Computed values

Formula, Space group, System, Method, Remark, Result
zinc blende AlN doped with 41.7% Lu on the cation sites, -, "fully relaxed, single Al₂₈Lu₂₀N₄₈ SQS", HSE06 on r2SCAN+rVV10 geometries, not checked against measurements, "valence band offset relative to the wurtzite phase (anion-aligned) -0.03 eV; conduction-band offset relative to the wurtzite phase, aligned at the anions -0.36 eV"
pristine (100) facet of Cu, -, "ordered monolayer of the thiol C12H23F3S (R-SH → RS* + ½ H2, R = 12,12,12-trifluorododecyl), areal density 3.94 nm⁻², 1-molecule supercell", optB88-vdW on rev-vdW-DF2 geometries, not checked against measurements; noisy by about 0.05 eV, work function of the surface without the monolayer 4.84 eV
amorphous InGaZnO4 of low density (5.24 g/cm³), -, "Zn atom (with a share of the trapped electrons; neighbours O at 1.97, 2.09 and 2.11 Å; nearest metal Ga at 2.49 Å; 1.76 Å from the defect) at an O vacancy (charge 0; the missing O was bonded to 1 In, 1 Ga and 1 Zn; nearest metals Ga at 1.4 Å, Zn at 1.8 Å, In at 2.2 Å, Zn at 3.0 Å and In at 3.5 Å)", r²SCAN, not checked against measurements; a learned potential made the glass; with the core hole its sign may differ, "Zn 1s XPS binding energy shift (initial-state approximation) referenced to the mean of all Zn sites in the defect-free film 0.48 eV; Zn 1s binding energy shift in the initial-state approximation, relative to the same atom without the defect 0.72 eV"
"β-Si₃N₄ (0001) surface with NH₂ and NH densities of 6.0 and 6.0 nm⁻², respectively", -, "reaction N-H* + SiH2(NEt2)2 → N-SiH2(NEt2)* + HNEt2 (first ligand exchange), cell cross-section 1.50 nm² parallel to the surface", r2SCAN+rVV10, -, Bader charge of reacting H (TS) 0.47 e; Bader charge of reacting Si (TS) 3.00 e
an adlayer of PF3 on Ni/Si-terminated NiSi(111), -, 1.16 nm² cell, rev-vdW-DF2, "not checked against measurements; the surface itself rearranges; at best metastable in rev-vdW-DF2; a forced packing, past saturation", "average E_ads at 6.0 adsorbates/nm², negative for exothermic adsorption -0.26 eV"
Nb5Ga3, I4/mcm, r2SCAN structure, LAK + Boltzmann transport with a constant mean free path, not checked against measurements, "[ρ(B) − ρ(0)]/ρ(0) (orbital, B ⊥ J, mean of three axes, Bλ = 100 T nm) 3.5 %; [ρ(B) − ρ(0)]/ρ(0) (orbital, B ⊥ J, mean of three axes, Bλ = 1000 T nm) 68 %; longitudinal orbital magnetoresistance Δρ/ρ at Bℓ = 100 T nm, averaged over three axes 2.0 %; longitudinal orbital magnetoresistance Δρ/ρ at Bℓ = 1000 T nm, averaged over three axes 24 %"
clean Si(100)-p(2×2) with buckled dimers, -, "C atom (bonded to H, C and S, and to Si of the surface; one of 2 alike) of intact adsorbed thiophene, coverage 0.85 × 10¹⁴ cm⁻²", r2SCAN+rVV10, -, bond length d(C-H) 1.09 Å; carbon–carbon bond length 1.56 Å; bond length d(C-S) 1.83 Å; C–Si(surf) bond length 1.96 Å; height h above the top non-H atom of the adsorbate-free slab 1.4 Å
reaction Mo((CH3)3CN)2(N(CH3)2)2* → Mo((CH3)3CN)2(CH3NCH2)(N(CH3)2)* + H* on Si-terminated Mo3Si(110), -, -, r2SCAN+rVV10//rev-vdW-DF2, the same calculation in rev-vdW-DF2 missed its lab check, activation barrier relative to the adsorbed reactant 0.89 eV; TS energy vs. gas-phase reactant -2.49 eV
product complex of the gas-phase silylation Nb((CH3)3CN)(N(CH3)2)3 + SiH4 → Nb((CH3)3CN)(N(CH3)2)2(SiH3) + HN(CH3)2, -, singlet spin state, ωB97X-D3(BJ), -, H-N bond distance (bond that forms during the reaction) 1.02 Å; Mayer bond order of the H–N bond formed in the reaction 0.93
reaction Ru(cymene)(chd)* → Ru(chd)* + cymene* on Ru(10-15), -, "chd: 1,3-cyclohexadiene, cymene: p-cymene", optB88-vdW//rev-vdW-DF2, this method puts whole depositions too far uphill, ΔrE for separately adsorbed species -0.57 eV
loss of Br⁻ from CoOBr₂ on gas-phase electron attachment to leave neutral CoOBr, -, -, B2GP-PLYP-D3(BJ)//ωB97X-D3(BJ), not checked against measurements; the double hybrid and the other functionals disagree, thermochemical threshold Eth(0 K) -2.89 eV
Bi on B's site in free-standing monolayer h-BN, -, -, rev-vdW-DF2, "depends on the cell's size; a lower bound, as the guest's own compounds aren't counted; not checked against measurements", "zero-charge defect formation energy, boron-rich growth conditions, solid Bi as reference phase 5.27 eV; zero-charge defect formation energy, nitrogen-rich growth conditions, solid Bi as reference phase 2.72 eV"
substitutional antimony on an tungsten site in a-WN, -, averaged over sites, PBEsol on r2SCAN geometries, not checked against measurements; a learned potential made the glass; some hops differ from the host atom's; only 1 site gave a value; sites were chosen for an easy hop of the host's atom, energy gained on bringing a W vacancy from far away to a neighbouring site 0.25 eV; activation energy of the vacancy hop relative to that of W itself (difference in barriers minus vacancy binding) -1.55 eV
gas-phase dissociative electron attachment e⁻ + Ru(allyl)2(CO)2 → Ru(allyl)2(CO)⁻ + CO, -, -, B2GP-PLYP-D3(BJ)//ωB97X-D3(BJ), not checked against measurements, thermochemical threshold Eth(0 K) 0.80 eV
Mg/Hf co-substituted wurtzite AlN with cation-site fractions of 4.17% Mg and 4.17% Hf, -, "stress-free, single Al₄₄Mg₂Hf₂N₄₈ special quasirandom structure, lowest-barrier path found without constraints for polarization reversal in 48 formula units", GGA-PBEsol, not checked against measurements, ferroelectric switching barrier 85.0 meV per formula unit
Li/Sc co-substituted wurtzite ZnO with cation-site fractions of 16.7% Li and 16.7% Sc, -, "unstressed single-domain crystal, disorder represented by a single Zn₃₂Li₈Sc₈O₄₈ quasirandom cell", r²SCAN, not checked against measurements, "piezoelectric tensor component e33 2.28 C/m2; piezoelectric tensor component e31 -0.54 C/m2; piezoelectric tensor component e15 -0.39 C/m2; clamped-film piezoelectric coefficient e31,f -2.25 C/m2"